Computed values

compound & symmetry & theory & WGP extinction ratio at 193 nm [dB] & transmission of the wire grid at 193 nm [%] \\
\hline
GeSiS$_{3}$ & #14 & Meep, on r2SCAN with the gap of HSE06 & 31.9 & 25 \\